Calculations on AlSnSbO6 (P-31c) with DFT-r2SCAN yield a shear modulus of 122 GPa, a Young's modulus of 307 GPa, a Poisson's ratio of 0.26, a mass density of 6.30 g/cm³, a K of 212 GPa and an elastic anisotropy index Aᵁ of 0.17.

Calculations on CaMg3O4 (Cmmm) with DFT-r2SCAN yield a shear modulus of 108 GPa, a Young's modulus of 262 GPa, a Poisson's ratio of 0.21, a mass density of 3.51 g/cm³, a K of 149 GPa and an elastic anisotropy index Aᵁ of 0.10.

With DFT-r2SCAN, we obtain for Sc5CoIn4 (P4/mmm) a shear modulus of 40.9 GPa, a Young's modulus of 104 GPa, a Poisson's ratio of 0.27, a mass density of 5.86 g/cm³, a K of 76.3 GPa and an elastic anisotropy index Aᵁ of 1.5.

Calculations on LiAg2Al (Fm-3m) with DFT-r2SCAN yield a shear modulus of 36.7 GPa, a Young's modulus of 95.9 GPa, a Poisson's ratio of 0.31, a mass density of 6.68 g/cm³, a K of 82.3 GPa and an elastic anisotropy index Aᵁ of 2.2.

Calculations on M'-ErTaO4 with DFT-r2SCAN yield a shear modulus of 78.6 GPa, a Young's modulus of 203 GPa, a Poisson's ratio of 0.29, a mass density of 9.53 g/cm³, a K of 155 GPa and an elastic anisotropy index Aᵁ of 0.41.

Calculations on CaRhAg (Imma) with DFT-r2SCAN yield a shear modulus of 38.1 GPa, a Young's modulus of 101 GPa, a Poisson's ratio of 0.33, a mass density of 7.18 g/cm³, a K of 97.2 GPa and an elastic anisotropy index Aᵁ of 0.54.

Calculations on Lu2OsB6 (Pbam) with DFT-r2SCAN yield a shear modulus of 212 GPa, a Young's modulus of 485 GPa, a Poisson's ratio of 0.15, a mass density of 11 g/cm³, a K of 229 GPa and an elastic anisotropy index Aᵁ of 0.03.

Calculations on Zr6N5 (C2/m) with DFT-r2SCAN yield a shear modulus of 125 GPa, a Young's modulus of 316 GPa, a Poisson's ratio of 0.27, a mass density of 7.06 g/cm³, a K of 226 GPa and an elastic anisotropy index Aᵁ of 0.09.